Simulation summary

compound & space group & functional & magnetization M [μ_B/atom] \\
\hline
Na3CeCr2Se6 & C2/m & r2SCAN meta-GGA & 0.58 \\
Ti4Cr2Zn3C3 & C2/c & r2SCAN meta-GGA & 0.00 \\
Ce₃NCl₃ & P2₁/m & r2SCAN meta-GGA & 0.50 \\
Nb₂V₄C₃S₃ & C2/c & r2SCAN meta-GGA & 0.00 \\